According to HSE, Ga₂Zn₂AuMg₁₁ (P1) (pair in the far arrangement) (remark: doubtful: it includes the strain energy of another functional's geometry) has an energy of the pair relative to the two isolated defects of -0.103 eV.
According to optB88-vdW, Ca3Mg4La (P4/mmm) has an average DOS within approximately ±0.4 eV of the Fermi level of 0.901 states/eV per atom.
At the optB88-vdW level, a (100)-oriented surface of In₂Pd₄Ca (P4₂/mnm) (11.7 Å thin film) shows an E_vac − E_F of 3.73 eV.
According to SevenNet-0 (machine-learned potential), the neutral O interstitial in BaHBr₂ (P2/m) (supercell size: 32 atoms, reference: pure elements) has a formation energy of -2.88 eV.